With rev-vdW-DF2, we obtain for Nb4Ru5Co (C2/m) a calculated electronic band gap of 0.00 eV.
With HSE, we obtain for a BaIrPdIn2(100) slab (#129) (t_film = 4.7 Å) a calculated electronic band gap of 0.00 eV.
Calculations on Co_Sn in chalcopyrite cadmium tin arsenide (1 out of 8) with HSE yield a calculated occupied-unoccupied gap of 0.000 eV, a total spin moment per cell of 1 μB and a highest spin moment of any atom of 1.997 μB.
Calculations on La2Y2PtCu3 (Pmm2) with HISS+SOC yield a calculated electronic band gap of 0.00 eV.
Calculations on a sheet of MnC2O6 (R-3) (2 layers) with r²SCAN (remark: doubtful) yield an effective mass of electrons of 4.57 m0.
With PBEsol+D3(BJ), we obtain for In3Ga21Te10Br2S12 (#157) (middle dopant–dopant configuration) (remark: doubtful: it includes the strain energy of another functional's geometry) a pair association energy (negative favors association) of 0.206 eV.
With GGA-PBEsol, we obtain for Ar_i^{0} in MgZr2Al (#123) (supercell size: 36 atoms, reference: pure elements) a formation energy of 5.40 eV.
Calculations on La_Ba in Ba2PbB6O12 (#148) (1 out of 4) with OFR2 (remark: doubtful: it includes the strain energy of another functional's geometry) yield a ΔE_sub of 0.70 eV.